DFT results

1. Ta<sub>5</sub>NbN<sub>6</sub> (Imm2): DFT (PBEsol) room-temperature resistivity 11.6 μΩ-cm
2. LaYGaIn (F-43m): DFT (PBEsol) room-temperature resistivity 31.1 μΩ-cm
3. rutile-type RuO<sub>2</sub>, +1% uniaxial strain along [100]: r2SCAN meta-GGA room-temperature resistivity 32.4 μΩ-cm [measured: unstrained RuO2 (P42/mnm): resistivity = 35 μΩ cm]
4. Ba<sub>2</sub>In<sub>3</sub>Sn (Cm), on the lattice of Sr2In3Sn: DFT (PBEsol) room-temperature resistivity 91.8 μΩ-cm
5. SrCaZnGa (F-43m), on the lattice of SrCaMgGa: DFT (PBEsol) room-temperature resistivity 37.9 μΩ-cm
6. YAu<sub>2</sub> (I4/mmm): DFT (PBEsol) room-temperature resistivity 10.3 μΩ-cm
7. Mo5W3 (P4/mmm), on the lattice of Ta5W3: DFT (PBEsol) room-temperature resistivity 8.2 μΩ-cm
8. CaPd<sub>2</sub>P<sub>2</sub> (P4/mmm): DFT (PBEsol) room-temperature resistivity 23.0 μΩ-cm
9. TaHfMo2P4 (Amm2), on the lattice of TaNbMo2P4: DFT (PBEsol) room-temperature resistivity 25.4 μΩ-cm
10. La2Ag3In (Cm): DFT (PBEsol) room-temperature resistivity 68.2 μΩ-cm
11. TiZr<sub>2</sub>Si<sub>2</sub> (P4/mbm), on the lattice of TiTa2Si2: r2SCAN meta-GGA room-temperature resistivity 33.2 μΩ-cm
12. Zr<sub>2</sub>ZnIn (I4/mmm): DFT (PBEsol) room-temperature resistivity 22.4 μΩ-cm
13. YPtAl (P-62m): DFT (PBEsol) room-temperature resistivity 45.0 μΩ-cm
14. VMoN (Imma): DFT (PBEsol) room-temperature resistivity 32.8 μΩ-cm
15. CdAg<sub>3</sub> (P-6m2): r2SCAN meta-GGA room-temperature resistivity 3.8 μΩ-cm
16. YLaAl2Si2 (P-3m1), on the lattice of CaLaAl2Si2: r2SCAN meta-GGA room-temperature resistivity 28.8 μΩ-cm
17. Ti<sub>6</sub>CSb (R-3): DFT (PBEsol) (remark: doubtful) room-temperature resistivity 72.6 μΩ-cm
18. ordered Hf<sub>0.5</sub>Ti<sub>1.5</sub>C (Pm): r2SCAN meta-GGA room-temperature resistivity 38.2 μΩ-cm
19. ZrWAlC (P-3m1): DFT (PBEsol) room-temperature resistivity 31.8 μΩ-cm
20. Au<sub>4</sub>Zn (I4/mmm): r2SCAN meta-GGA room-temperature resistivity 6.7 μΩ-cm
21. Ag2CuIn (Imm2): DFT (PBEsol) room-temperature resistivity 5.7 μΩ-cm
22. NiCuGaAl (F-43m): r2SCAN meta-GGA room-temperature resistivity 6.9 μΩ-cm
23. Hf<sub>2</sub>VNbN<sub>4</sub> (P3m1): r2SCAN meta-GGA room-temperature resistivity 90.2 μΩ-cm
24. VCuGa<sub>2</sub> (P4/mmm): DFT (PBEsol) room-temperature resistivity 8.8 μΩ-cm
25. Pd<sub>2</sub>In<sub>2</sub>Sn (P-3m1): r2SCAN meta-GGA room-temperature resistivity 12.5 μΩ-cm
26. Ta<sub>2</sub>Nb<sub>3</sub>Ge (R-3m): r2SCAN meta-GGA room-temperature resistivity 64.1 μΩ-cm
27. CaRh<sub>2</sub>Zn<sub>2</sub>B (P4/mmm): r2SCAN meta-GGA room-temperature resistivity 23.1 μΩ-cm
28. ZrTiBSe (R3m): DFT (PBEsol) room-temperature resistivity 35.7 μΩ-cm
29. Mg<sub>2</sub>La<sub>3</sub>Zn (Cmmm): DFT (PBEsol) room-temperature resistivity 69.2 μΩ-cm
30. Ta<sub>2</sub>VSi<sub>6</sub> (C222): DFT (PBEsol) room-temperature resistivity 37.1 μΩ-cm
31. Lu<sub>2</sub>ZrN<sub>3</sub> (P-3m1): r2SCAN meta-GGA room-temperature resistivity 21.1 μΩ-cm
32. Ta<sub>2</sub>Ir (I4/mcm): r2SCAN meta-GGA room-temperature resistivity 80.1 μΩ-cm